Simulation summary

Crystal; Space group; Theory; Result
Fe3Ir3Ga2B; Fmm2; r2SCAN+rVV10; "largest local moment 2.73 μ_B; net magnetization 0.87 T; magnitude of the spin polarization at the Fermi level 47 %; energy gain of the FM state over the most stable alternative spin configuration 16 meV per magnetic atom"
Li4Y3InF16; P-4; r2SCAN; "rigidity modulus 33 GPa; Young modulus 89 GPa"